Simulation summary

In3Ga2Te3Se2 (space group I4/mmm)
functional: r²SCAN
formation energy: -0.37 eV per atom

W7Co6 (space group R-3m)
functional: r²SCAN
formation energy: 0.08 eV per atom

Li2AcBS4 (space group I-42m)
functional: r²SCAN
formation energy: -1.56 eV per atom

Sn6Te5 (space group C2/m)
functional: MS0
remark: doubtful: it includes the strain energy of another functional's geometry
formation energy: -0.09 eV per atom

Y5Cu4Ga (space group P4/mmm)
functional: r2SCAN+D3(BJ)
remark: doubtful: it includes the strain energy of another functional's geometry
formation energy: -0.32 eV per atom

Ba2Ca2Ag4TeS3F4 (space group I4mm)
functional: r²SCAN
formation energy: -2.18 eV per atom

V2CdCl6 (space group C2/m)
functional: r2SCAN+rVV10
remark: not the ground state
formation energy: -1.64 eV per atom

Bi4S3O3 (space group Cc)
functional: GGA-PBEsol
formation energy: -0.74 eV per atom

MnIr2Al4 (space group R-3m)
functional: GGA-PBEsol
formation energy: -0.69 eV per atom

Ca4Mg3 (space group R-3)
functional: PET-MAD-S 1.6 (machine-learned potential)
formation energy: -0.05 eV per atom

InGa2Te3 (space group C2/m)
functional: vdW-DF-cx
remark: doubtful: it includes the strain energy of another functional's geometry
formation energy: -0.30 eV per atom

GaAl3As3Sb (space group Amm2)
functional: vdW-DF3-opt2
remark: doubtful: it includes the strain energy of another functional's geometry
formation energy: -0.34 eV per atom